Computed values

tetragonal MoTi2Sb(110) surface (P4/mmm, tetragonal), 7.2 Å film
functional: optB88-vdW
work function φ: 4.59 eV

orthorhombic Ti5Ge(010) surface (Cmmm, orthorhombic), 6.4 Å film
functional: r2SCAN
work function φ: 4.52 eV

tetragonal ZnLaCa(100) surface (I4mm, tetragonal), 7.2 Å film
functional: WC
work function φ: 1.93 eV

cubic Ga2Ti6O(111) surface (Fm-3m, cubic), 13.9 Å film
functional: PBEsol
work function φ: 4.34 eV

YAgAl (P-62m), (10-10) surface, 18.6 Å film
functional: r2SCAN+SOC
work function φ: 3.18 eV

rhombohedral YLaPS(11-20) surface (R3m, rhombohedral), 6.1 Å film
functional: r2SCAN
work function φ: 2.87 eV

tetragonal Zn5AuPd4(110) surface (P4/mmm, tetragonal), 8.1 Å film
functional: MS-B86bl
work function φ: 4.47 eV

tetragonal Cu2NiTi(101) surface (P4/nmm, tetragonal), 8.8 Å film
functional: PBEsol
work function φ: 4.66 eV

Ti4Ru5Ge (P4/mmm), (110) surface, 8.6 Å film
functional: HISS
work function φ: 4.64 eV

Al2Y4La, slab model of the (11-20) surface, about 8 Å thick (on the ordered crystal's own axes), with Cd for the outermost Al
functional: HSE12
work function φ: 3.34 eV

orthorhombic CoTiP(010) surface (Pnma, orthorhombic), 5.3 Å film
functional: HSEsol
work function φ: 4.36 eV

tetragonal Cu3Ag2(100) surface (P4/mmm, tetragonal), 9.8 Å film
functional: r2SCAN
work function φ: 4.14 eV

AlIr4, slab model of the (100) surface, about 9 Å thick ({310} on the underlying cubic axes)
functional: vdW-DF
work function φ: 4.46 eV

CoTi, slab model of the (001) surface, about 8 Å thick, with Ni for the outermost Co
functional: HSE06
work function φ: 4.26 eV

MgHf2C (R-3m), (11-20) surface, 4.9 Å film
functional: r2SCAN+SOC
work function φ: 3.39 eV

tetragonal ordered TaW0.5Mo1.5N2(110) surface (P4mm, tetragonal), 6.4 Å film
functional: PBEsol
work function φ: 3.75 eV

W2Mo (Cmcm), (010) surface, 13.3 Å film
functional: LDA
work function φ: 5.16 eV

orthorhombic Ir2LaSrGe4(010) surface (Amm2, orthorhombic), 11.0 Å film
functional: r2SCAN
work function φ: 3.75 eV

rhombohedral La2Ca3(11-20) surface (R-3m, rhombohedral), 5.6 Å film
functional: HISS
work function φ: 2.80 eV

CuCoRu, slab model of the (10-10) surface, about 9 Å thick, with Pt for the outermost Cu
functional: PBEsol
work function φ: 5.00 eV

IrN2 (P21/c), (010) surface, 7.3 Å film
functional: LDA
work function φ: 5.42 eV

trigonal Cu5Ni(10-10) surface (P-3m1, trigonal), 6.5 Å film
functional: PBEsol
work function φ: 4.73 eV

tetragonal CoCeGe3(100) surface (I4mm, tetragonal), 4.3 Å film
functional: HSE06
work function φ: 4.53 eV

rhombohedral Sn4AgRh2(10-11) surface (R-3m, rhombohedral), 10.9 Å film
functional: PBEsol
work function φ: 4.35 eV